Within r2SCAN with HSE06 band edges, As in an interstitial position in zinc indium gallium oxide (ZnInGaO₄) in #160 (each chemical potential set to the energy per atom of the pure element) (remark: a lower state may be missing; an unsure finite-size correction; not checked against measurements) is found to have a formation energy with Fermi level in mid gap of 1.73 eV and a most stable charge with Fermi level in mid gap of 3 e.

Ta at the hcp Ru Σ13 (314̄0)[0001] symmetric tilt boundary (solute coverage of one atom per 0.83 nm²) was studied in r²SCAN (remark: only its sign was checked against measurements; the host has moments that may be an artifact), where its Rice-Wang change in the work of separation per solute atom (negative if embrittling) (solute at its most stable site on either fracture surface) equals 0.44 eV and its change in the work of separation per area (solute at its most stable site on either fracture surface) equals 0.08 J/m².

Zr on Si's site next to interstitial H in α-quartz SiO2 in P3221 (charge -1) was studied in r²SCAN (remark: such values missed their lab check; the frozen core may make Si's shifts 10 to 20% too large), where its initial-state Si 2p binding-energy shift from the perfect crystal (one atom 2.2 Å from the defect's centre) equals -1.53 eV, its initial-state Si 2p binding-energy shift from the perfect crystal (one atom 3.0 Å from the defect's centre) equals -1.28 eV, its initial-state Si 2p binding-energy shift from the perfect crystal (one atom 3.5 Å from the defect's centre) equals -0.81 eV, its initial-state Si 2p binding-energy shift from the perfect crystal (one atom 3.9 Å from the defect's centre) equals -1.02 eV and its initial-state Si 2p binding-energy shift from the perfect crystal (one atom 4.2 Å from the defect's centre) equals -1.06 eV.